Neutral V_Hf (site 3 of 3) in Hf3NbAl2C2 (P3m1) (32 atoms per supercell) was studied in HSE06, where its density of states within about 0.4 eV of the Fermi energy equals 0.390 states/eV per atom.